DFT results

When TiGe₃ (Pmma, #51) is calculated with r2SCAN, the density is 6.25 g/cm³, the E_hull (compound itself excluded from the hull) is 81 meV/atom, the cohesion energy is 4.33 eV/atom and the DOS at the Fermi level is 0.25 per eV per atom. When Fr2LiInCl6 (Fm-3m) is calculated with HSEsol, the net spin moment is 0.00 μB per atom. We ran r2SCAN on Ag3Cu4O8 (C2/m) and found that its net spin moment is 0.00 μB per atom. We ran r2SCAN on Ir2O3 (R-3c) (no spin) and found that its volume is 11.0 A^3/atom.